Computed values

zinc-blende GeSi (F-43m, #216), La_Si center / DD-RSH-CAM / nearest-neighbour La–Ge distance, charge state +1 2.80 Å / displacement of La from the lattice site in charge state +1 1.20 Å / nearest-neighbour La–Ge distance, charge state 0 2.81 Å / displacement of La from the lattice site in charge state 0 1.21 Å / nearest-neighbour La–Ge distance, charge state -1 2.82 Å / displacement of La from the lattice site in charge state -1 1.20 Å